Simulation summary

Nb2BaNaO6 (Fm-3m), gap: HSE06, wavelength: 222, period: 90, width: 27, height: 134 by r²SCAN, with independent particles -> film's refractive index n at 222 nm 2.38, film's extinction coefficient k at 222 nm 1.35